| formula | symmetry | method | result |
|---|---|---|---|
| Zn₂MnO₃ | Cc, monoclinic | r2SCAN | TMF 325 K; asymptotic Curie temperature -300 K; magnon bandwidth 35 meV; maximum magnon velocity 14 km s⁻¹; lowest magnon propagation speed 1.3 km s⁻¹ |
| C₁₄H₁₆Cu₂I₂N₂S | P-1, triclinic | r2SCAN+rVV10 | heat of formation -0.1 eV per atom |
| Y₃MgAl₈ | R3m, rhombohedral | r2SCAN | distance between nearest aluminum atoms 2.74 Å; nearest-neighbour bond length d(Y–Al) 3.19 Å; nearest-neighbour bond length d(Mg–Al) 3.21 Å |
| CdCoPu₂O₈ | Cmmm, orthorhombic | r2SCAN+U | magnetic moment per atom 0.0 Bohr magnetons per atom |